Calculations on an atomically thin sheet of antimony(III) sulfide (on the lattice of Sb2Se3) with HSE06@PBE yield a CBM depth below vacuum of 4.46 eV.

Calculations on SnPtSe4 in P-3m1 (+0.75% biaxial strain in the (0001) plane) with rVV10 yield a cell parameter a of 3.911 angstrom, a lattice constant c of 11.00 angstrom, a density ρ of 7.175 g/cm3, a ⟨dNN⟩ of 2.687 angstrom, a minimum first-shell distance around Sn of 2.782 angstrom and a longest Sn bond length in the first coordination shell of 2.782 angstrom.